According to r2SCAN, hexagonal SiC [P63mc, #186] (6H phase, stretched in the [10-10] direction, transverse and shear stresses relaxed) (remark: on a k-mesh that may miss the band edges) has a computed band gap (at 12.5% tensile strain) of 1.36 eV, a computed band gap (at 15% tensile strain) of 1.24 eV, a computed band gap (at 17.5% tensile strain) of 1.23 eV, a computed band gap (at 18.8% tensile strain) of 1.29 eV and a computed band gap (at 20% tensile strain) of 1.40 eV.
According to r2SCAN, decohesion between adjacent (100) planes in cubic BaZrO3 [Pm-3m, #221] (cubic perovskite, interplanar spacing 2.10 Å at the cleavage plane, asymmetric termination with Zr+O on one face and Ba+O on the other) (remark: on a k-mesh that may miss the band edges) has a computed band gap (at a rigid opening of 1.4 Å) of 3.13 eV, a computed band gap (at a rigid opening of 1.9 Å) of 3.07 eV, a computed band gap (at a rigid opening of 2.6 Å) of 2.94 eV and a computed band gap (at a rigid opening of 3.6 Å) of 2.83 eV.